{"formula": "monoclinic Cu₁₆Zn₈Sn₇GeS₃₂", "sg": "Cm", "xc": "r²SCANh", "formation energy per atom [eV per atom]": -0.61}
{"formula": "Sr2Cu3", "sg": "Cmce", "case": "no spin", "xc": "r2SCAN", "V/N [Å^3/atom]": 22.6}
{"formula": "Sc6Au5Zn", "sg": "Cmmm", "xc": "r2SCAN", "shear modulus G [GPa]": 40, "E-modulus [GPa]": 107}
{"formula": "RbBiS2", "sg": "R-3m", "xc": "r²SCAN+rVV10", "V/N [Å^3/atom]": 28.3}
{"formula": "orthorhombic ErO(NO₃)", "sg": "Aem2", "xc": "r²SCAN+rVV10", "V/N [Å^3/atom]": 11.7}
{"formula": "rhombohedral Sc₄HfN₄", "sg": "R3̄m", "xc": "PBEsol", "formation energy per atom [eV per atom]": -1.86}
{"formula": "tetragonal Rh₃SnB", "sg": "P4/mbm", "xc": "r2SCAN", "net magnetic moment μ [μ_B/atom]": 0.00}
{"formula": "rhombohedral PbMgO₃", "sg": "R3̄", "xc": "r2SCAN", "volumetric mass density [g/cc]": 7.61, "signed distance to the hull of all other phases (positive above) [meV per atom]": 21, "energy of cohesion [eV per atom]": 4.38}
{"formula": "Ge2Te3", "sg": "P-31m", "case": "neutral Te vacancy", "xc": "r²SCAN+D4", "ΔM_tot per vacancy [μB]": 0.00}
{"formula": "trigonal YSiI", "sg": "P3̄m1", "xc": "r²SCAN+rVV10", "net magnetic moment μ [μ_B/atom]": 0.00}
{"formula": "monoclinic RuVTe₃", "sg": "P2₁/m", "xc": "r²SCAN+rVV10", "E_exf [meV/Å²]": 25.0}
{"formula": "Ti3Ru4Si", "sg": "P4/mmm", "xc": "r2SCAN", "volumetric mass density [g/cc]": 8.63, "signed distance to the hull of all other phases (positive above) [meV per atom]": 23, "energy of cohesion [eV per atom]": 6.37, "electronic DOS g(E_F) [per eV per atom]": 0.10}
{"formula": "tetragonal ErAgSb₂", "sg": "P4/nmm", "xc": "r²SCAN+rVV10", "volumetric mass density [g/cc]": 9.09, "signed distance to the hull of all other phases (positive above) [meV per atom]": -10, "electronic DOS g(E_F) [per eV per atom]": 0.26}
{"formula": "MnSn(BO3)2", "sg": "R-3", "xc": "r²SCAN+U", "incompressibility [GPa]": 153}
{"formula": "monoclinic Zr₁₅TiSi₁₆", "sg": "Cm", "xc": "r2SCAN", "formation energy per atom [eV per atom]": -0.96}
{"formula": "Sr2ZnN2", "sg": "I4/mmm", "xc": "HSE06", "calculated lowest direct bandgap [eV]": 1.68, "calculated band gap including spin-orbit coupling [eV]": 1.65}
{"formula": "tetragonal ZrTa₂Al₄ (321)", "sg": "I4/mmm", "xc": "r2SCAN", "surface energy σ [J/m2]": 2.28}
{"formula": "trigonal Mg₄CdSe₅", "sg": "P3m1", "xc": "r²SCAN+rVV10", "formation energy per atom [eV per atom]": -1.31}
{"formula": "orthorhombic Pb₃ZrTi₂O₉", "sg": "Pmm2", "case": "neutral missing oxygen atom (VO), O-rich conditions", "xc": "r2SCAN", "E_form [eV]": 5.01}
{"formula": "cubic PaScRu₂", "sg": "Fm3̄m", "xc": "r²SCAN+rVV10", "net magnetic moment μ [μ_B/atom]": 0.00}
{"formula": "monoclinic CaGeSe₂", "sg": "Pm", "xc": "r²SCAN+rVV10", "hydrogenic donor binding energy [meV]": 8.6, "effective donor Bohr radius a_D [Å]": 33.4, "static dielectric constant for point-charge screening": 25.3}
{"formula": "HfTi3Si2", "sg": "Fmm2", "case": "(001) surface", "xc": "r2SCAN", "surface energy σ [J/m2]": 2.52}
{"formula": "Ruddlesden-Popper Sr₃Fe₂O₆", "xc": "r2SCAN", "elongation of the equilibrium crystal shape": 1, "flatness of the Wulff polyhedron": 1.18, "largest {hkl} Wulff area fraction [%]": 35, "weighted surface energy γ̄ (Wulff shape) [J/m2]": 0.89, "formation energy of a 5 nm nanoparticle [eV per atom]": -2.419, "Wadell sphericity of the Wulff polyhedron": 0.91}
{"formula": "monoclinic Cd₃(AsO₄)₂", "sg": "P2₁/c", "xc": "r²SCAN+rVV10", "remark": "no self-trapped carrier was found", "electron self-trapping energy [eV]": 0.00}
{"formula": "trigonal Nb₄W₂Mo₃", "sg": "P3̄m1", "xc": "r2SCAN", "shear modulus G [GPa]": 93, "E-modulus [GPa]": 246}
{"formula": "monoclinic AgMg₂InSe₄ (311̄)", "sg": "Cm", "xc": "r2SCAN", "surface energy σ [J/m2]": 0.45}
{"formula": "cubic MgHfIr₂", "sg": "Fm3̄m", "xc": "r2SCAN", "incompressibility [GPa]": 203}
{"formula": "tetragonal HfCuGe₂ (113)", "sg": "P4/nmm", "xc": "r2SCAN", "surface energy σ [J/m2]": 1.55}
{"formula": "monoclinic Ga₈V₇SbO₂₄", "sg": "C2/m", "xc": "r²SCAN+U", "V/N [Å^3/atom]": 10.6}
{"formula": "orthorhombic ScGeSi", "sg": "Cmcm", "xc": "r2SCAN", "volumetric mass density [g/cc]": 4.56, "signed distance to the hull of all other phases (positive above) [meV per atom]": 51, "energy of cohesion [eV per atom]": 4.74, "electronic DOS g(E_F) [per eV per atom]": 0.34}
{"formula": "VGa", "sg": "P4/mmm", "case": "(101) surface", "xc": "the study of adsorption in BEEF-vdW (on RPBE's structures)", "Bayesian error estimate for the COOH adsorption energy (BEEF-vdW) [eV]": 0.21, "BEEF-vdW error estimate for the adsorption energy of COOH relative to that of HCOO [eV]": 0.20, "Bayesian error estimate for the HCOO adsorption energy (BEEF-vdW) [eV]": 0.28}
{"formula": "cubic Ba₁₂Ga₃O₄ (110)", "sg": "Im3̄", "xc": "r²SCAN+rVV10", "surface energy σ [J/m2]": 0.48}